Calculated properties

We ran SOGGA on YScRhNi (F-43m) and found that its density of states within about 0.4 eV of the Fermi level is 0.633 states/eV per atom.

We ran DFT (LDA) on a (001)-oriented surface of cubic MgRh₄Se₈ (F-43m) (10.4 Å film) (remark: doubtful: it includes the strain energy of another functional's geometry) and found that its surface energy is 0.54 J/m2.

When a (100)-oriented surface of tetragonal CaRuRhAs₂ (I-4m2) (4.1 Å film) is calculated with DFT (LDA), the work function is 4.79 eV.

We ran HISS on a neutral Pt-on-Sc antisite (4-fold site) in Sc6PtSe2 (P-62m) (27-atom cell) and found that its density of states within about 0.4 eV of the Fermi level is 0.539 states/eV per atom.

When Ta2RuNiSn2 (I-42d) is calculated with MACE-MPA-0 (machine-learned potential) (remark: without LO-TO splitting), the top optical phonon is 231 cm-1.

When a neutral S monovacancy (site 1 of 4) in trigonal TaSn₃S₈ (P-3m1) (36-atom cell, from the pure elements) is calculated with DFT (LDA) (remark: doubtful: it includes the strain energy of another functional's geometry), the defect formation energy is 2.90 eV.

When rhombohedral LaYO₃ (R-3) is calculated with MACE-MPA-0 (machine-learned potential), the bulk modulus is 117 GPa.

When a (10-11)-oriented surface of rhombohedral Sc₄HfAl₂ (R-3m) (4.1 Å film) is calculated with r²SCAN+SOC, the work function is 3.41 eV.

When a (010) surface slab of V₄Ni₂P₃ (about 10 Å thick ({10-10} on the underlying hexagonal axes), with W for the outermost V) is calculated with DFT (r2SCAN), the work function is 4.32 eV.

When a (11-20) surface slab of InGa₄Bi (about 7 Å thick, with Zn for the outermost Ga) is calculated with DFT-PBEsol, the density of states within about 0.2 eV of the Fermi level is 0.515 states/eV per atom.

We ran DFT-PBEsol on a (11-20)-oriented surface of rhombohedral La₂RhSe (R-3m) (4.1 Å film) and found that its density of states within about 0.2 eV of the Fermi level is 0.831 states/eV per atom.

When Si replacing Se in stannite-type Cu₂ZnGeSe₄ (1 in 16) is calculated with DFT (LDA) (remark: doubtful: it includes the strain energy of another functional's geometry), the substitution energy is 2.02 eV.

We ran DFT (r2SCAN) on tetragonal Pb₃SnS₂Se₂ (P4/mmm) and found that its volume is 27.5 Å³/atom.

When a neutral P antisite on the N site in tetragonal B₂NP (P-4m2) (64-atom cell) is calculated with DFT-PBEsol, the calculated widest gap near the Fermi level is 0.939 eV and the calculated gap between filled and empty levels is 0.939 eV.

When vanadium replacing Au in cubic AuIn₂ (Fm-3m) (1 in 8) is calculated with HISS, the density of states within about 0.4 eV of the Fermi level is 0.299 states/eV per atom, the spin polarisation near the Fermi level is 11.58 %, the net spin moment of the cell is 3.822 μB and the largest spin moment on one atom is 3.184 μB.

When trigonal Al₅InSb₆ (P31m) is calculated with PBEsol0, the volume is 29.4 Å³/atom.

We ran DFT-PBEsol on Al substituting for In in In3Se4 (P-43m) (8.33% Al) and found that its mean distance from the doped site to its 4 nearest neighbours is 2.417 Å and its change in volume per atom is -1.354 %.

We ran HSE06+D3 on a sheet of Zr2TiSe6 (P-31m) (2 layers) and found that its electron affinity is 5.14 eV.

We ran DFT-PBEsol on tetragonal ScPdAuAg (I-4m2) and found that its energy of formation is -0.64 eV/atom.

When Zr replacing Hf (9-fold site) in monoclinic Hf₃CuGa₃ (C2/m) (1 in 18) is calculated with r²SCAN+SOC, the density of states within about 0.4 eV of the Fermi level is 0.531 states/eV per atom.

When Ru substituting for Ag in AgAlTe2 (I-42d) (1 in 8) is calculated with DFT (r2SCAN), the substitution energy is 2.17 eV.

When a neutral As antisite on the Na site in tetragonal KNa₂AsS₄ (I-42m) (32-atom cell, from the pure elements) is calculated with AM05 (remark: doubtful: it includes the strain energy of another functional's geometry), the defect formation energy is 3.39 eV.

When tetragonal Hf₂Sn (I4/mcm) is calculated with PET-OMAD-S (machine-learned potential) (remark: without LO-TO splitting), the top optical phonon is 251 cm-1.

We ran hybrid DFT (HSE06) on a (101)-oriented surface of rutile-type IrO₂ (7.7 Å film) and found that its work function is 5.39 eV.

When As replacing Ge (site 7 of 7) in monoclinic Pt₅Ni₃Ge₇Si (Pm) (1 in 21) is calculated with r²SCAN+rVV10, the density of states within about 0.4 eV of the Fermi level is 0.305 states/eV per atom.

We ran DFT (r2SCAN) on a (101)-oriented surface of tetragonal CuAl₅ (P4/mmm) (8.2 Å film) and found that its density of states within about 0.2 eV of the Fermi level is 0.337 states/eV per atom.

When Si replacing P in monoclinic FePS (P2₁/c) (12.5% Si) is calculated with GW (G₀W₀@r²SCAN), the calculated widest gap near the Fermi level is 0.301 eV and the calculated gap between filled and empty levels is 0.301 eV. In experiments on undoped FePS (arsenopyrite type, P21/c), the band gap is 0.25 eV (ceramic, thermal gap, from resistivity above 500 K, resistivity vs temperature).

We ran hybrid DFT (HSE06) on a (100)-oriented surface of tetragonal Fe₇Si (I4/mmm) (7.9 Å film) and found that its calculated band gap is 0.00 eV.

We ran r²SCAN+rVV10 on a neutral Ge antisite on the Ti site (15-fold site) in orthorhombic Ti₃GeN (Cmcm) (30-atom cell, from the pure elements) and found that its defect formation energy is 4.03 eV.

We ran DFT-PBEsol on Lu substituting for Yb in YbOs2 (P63/mmc) (1 in 12) and found that its density of states within about 0.4 eV of the Fermi level is 2.780 states/eV per atom.

We ran PET-OMAD-S (machine-learned potential) on S substituting for Cl (site 2 of 4) in Sc5CCl8 (C2/m) (1 in 16) and found that its substitution energy is 0.50 eV.

When a neutral Se antisite on the Pt site (site 2 of 5) in trigonal ordered PtS₀.₈Se₁.₂ (P3m1) (60-atom cell) is calculated with PBE0, the calculated widest gap near the Fermi level is 0.905 eV and the calculated gap between filled and empty levels is 0.905 eV.